Calculated properties

Pr-substituted m-phase ZrO2 (P21/c) with a Pr cation fraction of 18.8% and a compensating O-vacancy fraction of 4.69% (stress-free, one quasi-random Zr26Pr6O61 cell) was studied in r2SCAN+rVV10, where its Z*(Pr), mean equals 4.17 e, its Z*(Zr), mean equals 5.18 e and its Z*(O), mean equals -2.62 e.